Calculated properties

r2SCAN+rVV10 predicts that D03 Fe3Ge(110) (8.0 Å film) has a net moment of 1.97 μB/atom. vdW-DF2 gives the (10-10) surface of V2Fe3Si [P63/mmc] (12.0 Å film) (remark: doubtful) a net moment of 0.63 μB/atom.